Crystal & Symmetry & System & Theory & Result \\
\hline
TiGeSi & No. 63 & - & PBE & average volume per atom 15.4 Å3/atom \\
LaHfTaO$_{6}$ & No. 8 & - & PBE & average volume per atom 15.1 Å3/atom \\
LiGdSiTe4 & Pnma & - & r2SCAN & calculated density 5.06 g/cm3; energy relative to the most stable decomposition products 64 meV per atom; cohesive energy 3.61 eV/atom \\
ScCoH$_{6}$ & No. 166 & - & PBEsol & calculated density 3.53 g/cm3 \\
LuCuFeO$_{4}$ & No. 8 & - & r2SCAN+U & magnetic moment 0.00 μ_B/atom \\
BiCrOS$_{2}$ & No. 62 & - & PBE & formation enthalpy -0.84 eV/atom \\
Co$_{5}$Zn & No. 164 & double counting: fixed, kelvin: 600 & PBEsol+DMFT at 600 K with a fixed double counting, paramagnetic & DMFT gap in the paramagnetic phase 0.0 eV; m*/m$_{band}$ (DMFT) 3.7; γ$_{DMFT}$ per f.u. 202.3 mJ/(mol K²); largest long-lived local moment along one axis in paramagnetic DMFT 1.4 Bohr magnetons; largest single-axis instantaneous local moment from dynamical mean-field theory 1.78 Bohr magnetons \\
CaBe2GeSi & P4/nmm & - & PBE & computed E$_{g}$ 0.00 eV \\